First-principles data

Within DFT-r2SCAN, a Zn atom (bonded to 6 O; to 4 O without the defect; 2.86 Å from the defect) at interstitial H (charge -1; as H on metal; nearest metals Ga at 1.5 Å, Zn at 2.5 Å, In at 2.6 Å, Zn at 2.9 Å and In at 3.3 Å) in a-InGaZnO4 (cooling rate 270 K/ps) (remark: such values missed their lab check; a learned potential made the glass; usually not the lowest form at this charge) is found to have a quadrupole coupling C_Q of ⁶⁷Zn of 11.4 MHz and a field-gradient asymmetry η of 0.56.